First-principles data

surface dissociation step AlBrCl3* + * → AlBrCl2* + Cl* on Al/Sc-terminated Al3Sc(111)
functional: rev-vdW-DF2
Al-Cl distance in the transition state (breaking bond): 2.36 Å
magnitude of the transition state's imaginary frequency (rigid slab): 79 cm-1
net Bader charge on the adsorbate in the transition state: -0.97 e
zero-point correction to the forward barrier: -0.01 eV

AlClF* → AlF* + Cl* on the Al-terminated Al3Ti(110) surface
functional: rev-vdW-DF2
Al-Cl distance in the transition state (breaking bond): 3.16 Å
magnitude of the transition state's imaginary frequency (rigid slab): 75 cm-1
net Bader charge on the adsorbate in the transition state: -0.97 e
zero-point correction to the forward barrier: -0.02 eV